DFT results

compound  symmetry  method  remark  formation energy referenced to the R3m phases of Ag₃TeS₃F and Ag₃TeSe₃F [meV atom⁻¹]
Ag3TeSe2SF  Cm  WC  doubtful: it includes the strain energy of another functional's geometry  0.819